Simulation summary

TaC [Fm-3m, no. 225], solute Ge atoms, chemical potentials bounded by the elemental phases or spontaneous vacancy formation, competing compounds not considered by r2SCAN (remark: this method missed its lab check) -> equilibrium Ea for C-vacancy-assisted diffusion from the ground-state site, Ta-rich 3.73 eV, activation energy for C-vacancy-mediated diffusion at equilibrium under C-rich conditions, referenced to the most stable site 5.62 eV
MoC [P-6m2, no. 187], solute Al atoms, chemical potentials bounded by the elemental phases or spontaneous vacancy formation, competing compounds not considered by r2SCAN (remark: this method missed its lab check; this route is in doubt) -> equilibrium Ea for C-vacancy-assisted diffusion from the ground-state site, Mo-rich 5.95 eV, activation energy for C-vacancy-mediated diffusion at equilibrium under C-rich conditions, referenced to the most stable site 7.23 eV
ZrC [Fm-3m, no. 225], solute Ru atoms, chemical potentials bounded by the elemental phases or spontaneous vacancy formation, competing compounds not considered by RPBE on r2SCAN geometries (remark: the same calculation in r2SCAN missed its lab check) -> equilibrium Ea for C-vacancy-assisted diffusion from the ground-state site, Zr-rich 3.59 eV, activation energy for C-vacancy-mediated diffusion at equilibrium under C-rich conditions, referenced to the most stable site 6.22 eV
TiC [Fm-3m, no. 225], solute Si atoms, chemical potentials bounded by the elemental phases or spontaneous vacancy formation, competing compounds not considered by PBEsol on r2SCAN geometries (remark: the same calculation in r2SCAN missed its lab check) -> equilibrium Ea for C-vacancy-assisted diffusion from the ground-state site, Ti-rich 2.09 eV, activation energy for C-vacancy-mediated diffusion at equilibrium under C-rich conditions, referenced to the most stable site 3.62 eV